{"compound": "γ′-Ni3Al", "space_group": "Pm-3m", "system": "(311) surface, 6.4 Å film", "method": "PBEsol", "work function [eV]": 4.59}
{"compound": "Hf4AuS8", "space_group": "F-43m", "system": "(001) surface, 5.2 Å film", "method": "r²SCAN", "work function [eV]": 3.91}
{"compound": "Mg-Cu-Zn compound Mg4Cu2Zn", "space_group": "R-3m", "system": "(0001) slab, 7.0 Å film", "method": "HSE06", "work function [eV]": 3.43}
{"compound": "V3Al", "space_group": "P4/mmm", "system": "(110) surface, 10.8 Å film", "method": "r²SCAN", "work function [eV]": 4.75}